SevenNet-l3i5 (machine-learned potential) predicts that SnGeSi₄ (space group P-3m1) has an enthalpy of formation of 0.08 eV per atom.

r2SCAN meta-GGA gives wurtzite-derived zinc titanium nitride an enthalpy of formation of -1.10 eV per atom.